Calculated properties

According to DFT-PBE, MgZnRh4O8 (space group F-43m) has a lattice constant a of 8.620 Å.

At the DFT-PBEsol level, Ge3Si13 (space group Cm) shows a lattice constant a of 25.40 Å, a lattice constant b of 3.882 Å and a lattice constant c of 6.711 Å.